First-principles data

Formula	Space group	System	experimental value	Theory	Result
Au2InGaS4	P2/m	-	-	r2SCAN	E$_{form}$ -0.49 eV per atom
K2 Se4 Sn1 Zn1	I$\bar{4}$	-	-	r2SCAN	E$_{form}$ -0.99 eV per atom
Ag3 S6 Sc2 Y1	P$\bar{3}$1m	-	-	r²SCAN+rVV10	magnetization M 0.00 Bohr magnetons per atom
3R-CuScO$_2$	-	gap: HSE06, wavelength: 589, thickness: 500	-	r²SCAN+rVV10 with independent particles and HSE06's gap	independent-particle electronic dielectric constant 4.85
KZnH3	Pm-3m	-	-	r2SCAN	E$_{form}$ -0.12 eV per atom
ZrI2	P63/mmc	-	ZrI2 (α (β-MoTe2 type), P21/m): band gap = 0.1 eV (approximate, electrical)	HSE06+D3	theoretical bandgap 0.70 eV
Cd7 Cl2 Se6	P$\bar{4}$m2	-	-	r²SCAN+rVV10	theoretical monolayer E$_g$,dir − E$_g$ 0.00 eV; depth of the highest occupied state below the vacuum level in an isolated layer 6.83 eV; vacuum level difference across the freestanding monolayer 0.00 eV; theoretical band gap increase from bulk to freestanding monolayer 0.12 eV; total magnetic moment per area of an isolated single layer 0 μB per nm²
Au1 Bi1 Na2	Cmcm	-	-	HSE06	theoretical lowest direct bandgap 0.68 eV
Cu1 Ga1 K2 P2	Pnma	-	-	HSE06	theoretical bandgap 0.74 eV
Be2 Tc1	Fd$\bar{3}$m	-	-	r2SCAN	magnetization M 0.00 Bohr magnetons per atom
Cd1 Li2 O2	P$\bar{4}$m2	-	-	HSE06	theoretical bandgap 3.06 eV
Ag3 Pd2 Sr1	P6/mmm	-	-	PBEsol	electron-phonon resistivity at 300 K 6.9 μΩ cm